DFT results

When tetragonal MgLa2Cu4Si3 [P-4m2, tetragonal] is calculated with HSE06, the electronic density of states near the Fermi level (within about 0.4 eV) is 0.345 states/eV per atom.